Calculated properties

Calculations on VAl2ZnO6 (C2/c, monoclinic) with r²SCAN+U yield a c-axis hole effective mass of 2.1 mₑ, a hole effective mass along the b axis of 27 mₑ and a hole effective mass perpendicular to the bc plane of 38 mₑ.

Calculations on SrZrO3 (Pnma) with r2SCAN meta-GGA yield a c-axis hole effective mass of 3.6 mₑ, a hole effective mass along the b axis of 4.2 mₑ and a m*h,a of 4.8 mₑ.

With r2SCAN meta-GGA, we obtain for GaBe2NaCl6 (C2/c, monoclinic) a m*h (7° off [101]) of 5.7 mₑ, a hole effective mass at 22° from the c axis of 8.7 mₑ and a hole effective mass along the b axis of 11 mₑ.

Calculations on Co3Mn(PO4)4 (Pm) with r²SCAN+U yield a hole effective mass along the b axis of 0.69 mₑ and a m*h,a of 3.5 mₑ.

With r²SCAN+rVV10, we obtain for PaSr2LiS5 (Cmc21, orthorhombic) a c-axis hole effective mass of 2.6 mₑ, a hole effective mass along the b axis of 4.1 mₑ and a m*h,a of 7.0 mₑ.

Calculations on Gd2PoS2 (P-3m1, trigonal) with r²SCAN+rVV10 yield an in-plane (ab) hole effective mass of 0.75 mₑ and a c-axis hole effective mass of 1.3 mₑ.

Calculations on C8H12CdN6S4 (P21/c, monoclinic) with r²SCAN+rVV10 yield a m*h,a of 9.7 mₑ, an out-of-plane hole effective mass (⊥ ab) of 18 mₑ and a hole effective mass along the b axis of 30 mₑ.

With r2SCAN meta-GGA, we obtain for PdNa2O3 (C2/m, monoclinic) a m*h,a of 1.8 mₑ, a hole effective mass along the b axis of 1.8 mₑ and an out-of-plane hole effective mass (⊥ ab) of 7.4 mₑ.

With r²SCAN+rVV10, we obtain for Cs2Rb2BeSb2 (R-3m) an in-plane (ab) hole effective mass of 2.1 mₑ and a c-axis hole effective mass of 1.4 mₑ.

With r2SCAN meta-GGA, we obtain for RhBiSr2O6 (C2/m, monoclinic) a hole effective mass along the b axis of 1.7 mₑ, a hole mass 9° off the ab-plane normal of 1.7 mₑ and a hole eff. mass (9° from a) of 2.7 mₑ.

With r²SCAN+U, we obtain for infinite-layer FeSrO2 an in-plane (ab) hole effective mass of 0.58 mₑ.

With r²SCAN+U, we obtain for MgV3O8 (P21/c) a hole effective mass at 2° from the c axis of 16 mₑ.

Calculations on CsMn2SbCl8 (R32) with r²SCAN+U+rVV10 yield an in-plane (ab) hole effective mass of 8.8 mₑ and a c-axis hole effective mass of 9.9 mₑ.

Calculations on ErDy2SmN4 (P2/m, monoclinic) with r2SCAN meta-GGA yield a hole effective mass along the b axis of 0.45 mₑ, an effective hole mass mh parallel to [101] of 0.47 mₑ and an effective hole mass mh parallel to [10−1] of 0.53 mₑ.

With r2SCAN meta-GGA, we obtain for SnSr7N6 (Pbcn, orthorhombic) a c-axis hole effective mass of 4.9 mₑ, a hole effective mass along the b axis of 8.7 mₑ and a m*h,a of 10 mₑ.

With r2SCAN meta-GGA, we obtain for K2SrNp2O7 (I4/mmm) an in-plane (ab) hole effective mass of 1.9 mₑ.